| Formula | Symmetry | Case | Functional | Remark | Result |
|---|---|---|---|---|---|
| ordered SrSe0.8Te0.2 | Immm | - | r2SCAN meta-GGA | without LO-TO splitting | top zone-centre optical mode 176 cm-1 |
| yttrium indium gallium phosphide (Y6InGa2P3) | C2/m | - | r2SCAN meta-GGA | - | B0 67 GPa |
| RbMgAsBr3Cl3 | P1 | - | DFT (PBEsol) | - | Voigt–Reuss–Hill shear modulus 6.16 GPa; aggregate Young's modulus Y (VRH) 16.32 GPa; largest normal-mode wavenumber at the simulation cell's Brillouin-zone center 302.8 cm-1; mixing enthalpy with respect to P312 RbMgAsCl6 and P312 RbMgAsBr6 -0.080 meV atom⁻¹; isotropic Poisson ratio (VRH) 0.325; polycrystalline P-wave velocity 2.771 km/s |
| niobium tungsten oxide (NbWO4) | P-42_1m | - | PBEsol+DMFT | - | largest long-lived d-shell local moment in the paramagnetic state 0.116 μ_B; maximum short-time (τ = 0) d-shell moment 1.432 μ_B; mass enhancement m*/m 1.039 |
| LiBO2 | C2/c | - | AFQMC | - | atomisation energy per atom 5.801 eV atom⁻¹ |
| LaHTe2 | P2_1/m | - | DFT (PBEsol) | without LO-TO splitting | top zone-centre optical mode 1983 cm-1 |
| Ca-Rh-Ni-Zn compound Ca2RhNiZn | Imm2 | under 6 GPa pressure | r²SCAN+rVV10 | - | DOS near EF (about ±0.2 eV) 0.390 states/eV per atom |
| PdCu2Sn2 | P-6m2 | - | r2SCAN meta-GGA | - | volume per atom 18 Å³/atom |